Calculated properties

| Compound | Case | Method | Mean length of the stretching bonds [Å] |
|---|---|---|---|
| α-cristobalite SiO2(101) slab bearing 4.9 single silanols (≡Si-OH) per square nanometer of surface | band of the O-H stretch of OH bonded to Hf (the 3rd highest in wavenumber of 3 such; one mode per cell) at the reacting site before the step Hf-O-H* + InMe3 → Hf-O-InMe2* + CH4 (earlier: HfCl4 binds at O-H and loses Cl as HCl, then H2O replaces the grafted group's Cl with OH, releasing HCl (three times)), cell area 1.6 nm² | DFT (PBEsol) | 0.973 |